Simulation summary

Compound & Space group & System & Theory & Remark & Isotropic ⁹¹Zr hyperfine coupling a [MHz] \\
\hline
monoclinic ZrO2 & P21/c & N on O's site next to interstitial F, charge -1, spin 1/2, on the O site with 3 Zr at a mean 2.09 Å, about C1 symmetry, nucleus: Zr with 6 O at 2.08 to 2.32 Å, 1 N at 2.12 Å and 1 F at 2.28 Å, 2.12 Å from the atom with the most spin & r2SCAN on HSE06 geometries & this charge is never the stable one; the isotropic part is numerically unsure by about 3 MHz; the isotropic part lacks core polarization; in a test radical the isotropic part was over 25% off the all-electron value & -4.35 \\
HfZrO$_{4}$ & #7 & interstitial hydrogen adjacent to a tungsten substitutional on hafnium, polar orthorhombic phase, Hf and Zr in alternate (001) planes, charge -1, spin 1, about C1 symmetry, nucleus: Zr with 7 O at 2.04 to 2.26 Å, 3.41 Å from the atom with the most spin & HSE06 & hardly checked against measurements for such a metal; the isotropic part is numerically unsure by about 3 MHz; the isotropic part lacks core polarization & -6.88 \\